Calculated properties

Compound  Symmetry  Method  Crystallographic density D_x [g cm⁻³]  E_compound − E_competing phases [meV per atom]  Cohesive energy of the solid [eV/atom]  Density of states at the Fermi energy [per eV per atom]
In3NbTi4  I4/mmm, #139  r2SCAN+rVV10  7.15  3  4.54  0.48
Cr2C (dichromium carbide)  Pnnm, #58  r2SCAN meta-GGA  6.06  13  4.85  0.30